First-principles data

## TiVCrMn (P4mm), (110) surface, 6.1 Å film
DFT-r2SCAN results
remark: doubtful: the cells may be in different spin or electronic states, so their differences needn't come from the stated change
work function Φ: 4.72 eV

## Y-Cu-Al compound Y₂CuAl₃ (P3m1), (112̄0)-oriented surface, 8.9 Å thick layer
DFT-PBEsol results
work function Φ: 3.91 eV

## Fe-Pt-Ni compound Fe₃Pt₂Ni (P4/mmm), (110)-oriented surface, 5.6 Å thick layer
DFT-PBEsol results
work function Φ: 5.08 eV

## FeIr2Rh (Pmm2), (110) surface, 8.7 Å film
rev-vdW-DF2 results
remark: not the ground state
work function Φ: 5.53 eV